DFT results

## C22H32Se4 (space group P-1, #2)
PBEsol+D3 results
direction-averaged hole mass mh (harmonic mean): 1.613 m_e

## orthorhombic inverse perovskite Sr3SiO
DFT-PBEsol results
remark: doubtful: the gap is so narrow that the bands may be inverted
direction-averaged hole mass mh (harmonic mean): 0.149 m_e

## C16H11N3 (space group P-1, #2), at a pressure of 3 GPa
HLE16 results
direction-averaged hole mass mh (harmonic mean): 2.508 m_e

## Mg2LuSbO6 (space group R3, #146), keeping the Mg2ScSbO6 lattice
LAK results
direction-averaged hole mass mh (harmonic mean): 2.962 m_e

## C7H3ClN2O2 (space group P-1, #2)
rVV10 results
remark: doubtful
direction-averaged hole mass mh (harmonic mean): 3.806 m_e

## UAs2O6 (space group P-3m1, #164)
MS0 results
remark: doubtful
direction-averaged hole mass mh (harmonic mean): 1.470 m_e

## K2HgSe2 (space group C2/m, #12)
r2SCAN+D4 results
direction-averaged hole mass mh (harmonic mean): 1.042 m_e

## Ba2CPNIBr (space group Pm, #6)
DFT-PBEsol results
remark: doubtful
direction-averaged hole mass mh (harmonic mean): 1.806 m_e